{"compound": "polar orthorhombic (Pca21) ZrO2 with La on 6.25% of the cation sites, Si on 3.12% of the cation sites and compensating vacancies on 1.56% of the O sites", "system": "stress-free, one quasi-random Zr29La2SiO63 cell", "method": "r2SCAN+rVV10", "remark": "not checked against measurements", "tr(ε_∞)/3": 4.94}
{"compound": "ZrO2 (Pca2₁) doped with Ce at 12.5% of the cation sublattice", "system": "0 GPa, Zr28Ce4O64 quasirandom supercell, single configuration", "method": "HSE06", "remark": "not checked against measurements", "tr(ε_∞)/3": 4.80}
{"compound": "P42/nmc-phase HfO2 whose cation sites are 12.5% Ta and whose anion sites are 6.25% N", "system": "0 GPa, Hf28Ta4O60N4 quasirandom supercell, single configuration", "method": "PBEsol", "remark": "not checked against measurements; the tetragonal cell is distorted, and is tetragonal only on average", "tr(ε_∞)/3": 5.45}
{"compound": "Al-doped m-HfO2 (P21/c, 12.5% cation substitution, 3.12% of O sites vacant for charge compensation, dopants filling successive cation planes normal to the polar-phase c axis)", "system": "Hf28Al4O62 periodic cell, no epitaxial constraint, relaxed lattice", "method": "r²SCAN", "remark": "not checked against measurements", "tr(ε_∞)/3": 4.32}
{"compound": "In,Ta-codoped polar orthorhombic Hf0.5Zr0.5O2 (Pca2₁) with 12.5% In and 12.5% Ta on the cation sites", "system": "0 GPa, Hf12Zr12In4Ta4O64 quasirandom supercell, single configuration", "method": "LDA", "remark": "not checked against measurements", "tr(ε_∞)/3": 5.41}
{"compound": "polar Pca2₁ HfO2 containing Gd on 6.25% of cation sites together with compensating O-site vacancies on 1.56% of O sites", "system": "0 GPa, Hf30Gd2O63 quasirandom supercell, single configuration", "method": "HSE06", "remark": "not checked against measurements", "tr(ε_∞)/3": 4.37}
{"compound": "ZrO2 in the tetragonal P42/nmc structure with Dy replacing 6.25% of the cations, charge-balanced by vacancies on 1.56% of the O sites", "system": "0 GPa, Zr30Dy2O63 quasirandom supercell, single configuration", "method": "PBEsol", "remark": "not checked against measurements", "tr(ε_∞)/3": 5.52}
{"compound": "Si-doped monoclinic ZrO2 (P21/c) with 18.8% of cation sites substituted", "system": "0 GPa, Zr26Si6O64 quasirandom supercell, single configuration", "method": "HSE06", "remark": "not checked against measurements; a more distorted form of the stress-free monoclinic phase is lower", "tr(ε_∞)/3": 4.31}